Computed values

crystal  space group  system  theory  remark  E_sol relative to the pure solute element [eV]
famatinite Cu3SbS4  -  Sn as a dilute alloying solute  r2SCAN  it replaces Sb; with a chemical potential of -0.85 eV for the replaced atom  -1.94
V5SiC2  I4/mcm, no. 140  dilute point defect B_C  r2SCAN  with a chemical potential of -1.24 eV for the replaced atom  -1.89
BaNi2Si  Pmmn, no. 59  dilute point defect C_Si  r2SCAN  with a chemical potential of -1.82 eV for the replaced atom  1.70
α-SnO  P4/nmm  dilute W solute  r2SCAN+rVV10  it replaces Sn; with a chemical potential of 0.0 eV for the replaced atom  3.03